First-principles data

Q: What does B2GP-PLYP-D3(BJ)//ωB97X-D3(BJ) give for the gas-phase dissociative electron attachment e⁻ + TeMe(NCO) → Te(NCO)⁻ + CH3 (remark: not checked against measurements)?
A: The thermodynamic threshold energy at 0 K is -0.25 eV.